HSE06 predicts that the (10-10) surface of Na2ThF6 [P321] (20.7 Å film) has a calculated band gap of 8.56 eV.
LDA gives BiCaO2I(100) surface [#107] (t_film = 6.0 Å) an ionization potential of 4.32 eV.
r2SCAN gives In4Ni4Ca3 [#217] a volume of 21.1 Å³ per atom.
LDA predicts that WTi2B2(100) surface [#127] (t_film = 12.0 Å) has a density of states within about 0.2 eV of the Fermi level of 0.604 states/eV per atom.
MACE-MPA-0 (machine-learned potential) gives the Va(Br)^0 defect (4-fold site) in HgNa2Br4 [#65] (pure-element reservoirs, 28-atom supercell) a defect formation energy of 1.51 eV.
PET-MAD-S 1.6 (machine-learned potential) gives the Se(Te) defect in InNi5Te [#123] (sublattice concentration 1/4) a substitution energy of -0.22 eV.
r2SCAN predicts that the Va(Sc)^0 defect (site 1 of 2) in SnSc4C2Sb [#187] (pure-element reservoirs, 32-atom supercell) (remark: doubtful) has a defect formation energy of 4.98 eV.
r2SCAN gives ZnTa8 [#139] a density of states within about 0.2 eV of the Fermi level of 0.856 states/eV per atom.
PBEsol predicts that Sn2Ni3Cu2(010) surface [#8] (t_film = 9.7 Å) has a work function of 4.58 eV.
r2SCAN predicts that Al4Mo2NbTi3 [#1] has a mean distance from Nb to its 14 nearest neighbours of 2.940 Å.
r2SCAN+rVV10 gives AlScYMg(110) surface [#216] (t_film = 10.0 Å) (remark: doubtful: it includes the strain energy of another functional's geometry) a surface energy of 1.36 J/m².
r2SCAN+rVV10 predicts that the (10-10) surface of ReB2-type RuB2 [P63/mmc] (5.0 Å film) (remark: doubtful: it includes the strain energy of another functional's geometry) has a surface energy of 2.66 J/m².
HSE06 predicts that Cs2GeF2Br2Cl2 [#69] has a density of 3.548 g/cm³, a mean distance to the nearest neighbour of 2.476 Å, a lattice constant a of 10.15 Å, a lattice constant b of 10.45 Å, a lattice constant c of 10.71 Å and a mean distance from Cl to its nearest neighbour of 2.308 Å.
r2SCAN+rVV10 gives CrRbI3(100) surface [#12] (t_film = 20.4 Å) a net moment of 0.80 μB per atom.
r2SCAN predicts that CuMgAs(10-10) surface [#186] (t_film = 7.1 Å) has an electron affinity of 4.18 eV.
HSEsol gives the Ba(Mg)^0 defect in Ga3MgBa [#119] (25-atom supercell) a density of states within about 0.4 eV of the Fermi level of 0.323 states/eV per atom.
r2SCAN predicts that the Ca(Mg) defect in Cu3NiMg2 [#166] (sublattice concentration 1/8) has a density of states within about 0.4 eV of the Fermi level of 0.383 states/eV per atom.
HSE06 predicts that the Va(Ba)^0 defect in Mg2BaSb2 [#139] (pure-element reservoirs, 45-atom supercell) (remark: doubtful: it includes the strain energy of another functional's geometry) has a defect formation energy of 4.03 eV.
r2SCAN gives Al2Sc2La(100) surface [#127] (t_film = 12.8 Å) a mean distance to the nearest neighbour of 2.970 Å, a distance between the film's outermost nuclei of 11.34 Å and a shortest distance between two atoms of 2.910 Å.
r2SCAN gives BaSrCaRuO6 [F-43m] (remark: not the ground state) a net moment of 0.20 μB per atom.
PET-OMAD-S (machine-learned potential) predicts that Bi2SnHg(110) surface [#225] (t_film = 10.8 Å) has a surface energy of 0.33 J/m².
PBEsol predicts that Zn substituting for Si in Mn5Si3-type Zr5Si3 [P63/mcm] (1 in 12) (remark: doubtful) has a substitution energy of 1.89 eV.
r2SCAN gives the Va(Ti)^0 defect (next to 12 Ti) in CuTi3 [#123] (32-site supercell, μ_Cu at the Cu-rich limit) a defect formation energy of 3.21 eV.
PBEsol predicts that CuNi6Fe5(010) surface [#65] (t_film = 5.3 Å) has a mean distance to the nearest neighbour of 2.447 Å, a distance between the film's outermost nuclei of 3.587 Å and a shortest distance between two atoms of 2.430 Å.